Calculated properties

When GeAs₃ in R-3m, rhombohedral is calculated with r2SCAN+rVV10, the germanium 4s occupation number per atom is 1.6, the occupied Ge 4s band centre relative to E_F is -7.94 eV, the germanium 4p occupation number per atom is 2.4, the occupied Ge 4p band centre relative to E_F is -3.84 eV, the arsenic 4s occupation number per atom is 1.7 and the occupied As 4s band centre relative to E_F is -10.89 eV.

We ran r²SCAN on intermetallic La₂CuZn₂ in C2/m, monoclinic and found that its lanthanum 5d occupation number per atom is 2.6, its occupied La 5d band centre relative to E_F is -1.69 eV, its lanthanum 4f occupation number per atom is 0.2, its occupied La 4f band centre relative to E_F is -1.24 eV, its copper 3d occupation number per atom is 9.7 and its occupied Cu 3d band centre relative to E_F is -3.13 eV.

When the calcium palladium antimonide Ca₂Pd₄Sb₃ in Cmce, orthorhombic is calculated with r²SCAN, the palladium 4d occupation number per atom is 9.5, the occupied Pd 4d band centre relative to E_F is -3.30 eV, the antimony 5s occupation number per atom is 1.7, the occupied Sb 5s band centre relative to E_F is -9.84 eV, the antimony 5p occupation number per atom is 3.7 and the occupied Sb 5p band centre relative to E_F is -3.65 eV.

We ran r2SCAN+U on Mg2CrWO6 in P21/c and found that its chromium 3d occupation number per atom is 4.1, its occupied Cr 3d band centre relative to the VBM is -3.36 eV, its tungsten 5d occupation number per atom is 3.3, its occupied W 5d band centre relative to the VBM is -5.56 eV, its oxygen 2p occupation number per atom is 5.1 and its occupied O 2p band centre relative to the VBM is -4.68 eV.

We ran r²SCAN on LaNi5In7 in Imm2 and found that its lanthanum 5d occupation number per atom is 2.5, its occupied La 5d band centre relative to E_F is -2.50 eV, its lanthanum 4f occupation number per atom is 0.2, its occupied La 4f band centre relative to E_F is -1.67 eV, its nickel 3d occupation number per atom is 8.9 and its occupied Ni 3d band centre relative to E_F is -1.56 eV.

We ran r2SCAN+U on Cu₃Mn₃Te₂O₁₆ in Cm, monoclinic and found that its copper 3d occupation number per atom is 9.1, its occupied Cu 3d band centre relative to E_F is -4.23 eV, its manganese 3d occupation number per atom is 4.8, its occupied Mn 3d band centre relative to E_F is -4.74 eV, its tellurium 5s occupation number per atom is 0.7 and its occupied Te 5s band centre relative to E_F is -10.61 eV.

We ran r2SCAN+rVV10 on C₁₇H₁₇BrN₂ in P-1, triclinic and found that its carbon 2p occupation number per atom is 2.8, its occupied C 2p band centre relative to the VBM is -5.08 eV, its hydrogen 1s occupation number per atom is 0.7, its occupied H 1s band centre relative to the VBM is -5.63 eV, its nitrogen 2p occupation number per atom is 3.4 and its occupied N 2p band centre relative to the VBM is -4.13 eV.

When the actinium magnesium hydride AcMg₂H₇ in P4₁2₁2, tetragonal is calculated with r²SCAN, the actinium 6d occupation number per atom is 2.1, the occupied Ac 6d band centre relative to the VBM is -2.58 eV, the actinium 5f occupation number per atom is 0.6, the occupied Ac 5f band centre relative to the VBM is -1.65 eV, the hydrogen 1s occupation number per atom is 1.4 and the occupied H 1s band centre relative to the VBM is -2.37 eV.

We ran r2SCAN+rVV10 on the rubidium silver telluride RbAgTe in P6₃/mmc, hexagonal and found that its rubidium 4p occupation number per atom is 6.0, its occupied Rb 4p band centre relative to the VBM is -11.55 eV, its silver 4d occupation number per atom is 9.9, its occupied Ag 4d band centre relative to the VBM is -4.27 eV, its tellurium 5s occupation number per atom is 1.8 and its occupied Te 5s band centre relative to the VBM is -10.85 eV.

When the ruthenium zirconium germanide Ru₂ZrGe in Fm-3m, cubic is calculated with r²SCAN, the ruthenium 4d occupation number per atom is 7.5, the occupied Ru 4d band centre relative to the VBM is -3.09 eV, the zirconium 4d occupation number per atom is 3.0, the occupied Zr 4d band centre relative to the VBM is -3.67 eV, the germanium 4s occupation number per atom is 1.3 and the occupied Ge 4s band centre relative to the VBM is -10.27 eV.

We ran r2SCAN+U on Sr2YCu2MnO7 in Ima2 and found that its oxygen 2p occupation number per atom is 5.2 and its occupied O 2p band centre relative to the VBM is -2.87 eV.

When alpha-Rb₂Al₂O(BO₃)₂ is calculated with r²SCAN, the oxygen 2p occupation number per atom is 5.1 and the occupied O 2p band centre relative to the VBM is -2.45 eV.